First-principles data

Calculations on gaseous MoCl4(OEt)⁺ (singlet, cation of: tetrachloro(ethoxo)molybdenum) with ωB97X-D3(BJ) (remark: the ion is at best metastable) yield a maximum Cl–Mo–O valence angle of 168 °.